## near-interface O vacancy in SiO2/Ge(001), 1.7 Å into the amorphous SiO2 from interface 2, at a site bonded to 2 Si, Fermi level at the VBM of Ge, against O2 molecules
r2SCAN meta-GGA results
remark: one site in one model; not checked against measurements
formation energy of the defect with charge q = 0: 5.70 eV

## Ta(CH3OH)(CH3O)4(NH)_ad on N-term. ε-TaN(10-11)
r²SCAN+rVV10//rev-vdW-DF2 results
remark: the same calculation in rev-vdW-DF2 missed its lab check; some starts fell apart, so it may be short-lived
ΔE_f (vs. Ta(s), CH4(g), H2O(g), NH3(g), H2(g)): -2.64 eV